* BaPd2In3 (Cmcm): linear response in PBEsol electron-phonon coupling constant λ 0.43
* MnP-type palladium monosilicide: linear response in r2SCAN electron-phonon coupling constant λ 0.36
* cubic Sc3AlO (#221): linear response in PBEsol electron-phonon coupling constant λ 0.33
* rhombohedral In3S2 (#166), spin-orbit: if heavy: linear response in r2SCAN electron-phonon coupling constant λ 0.559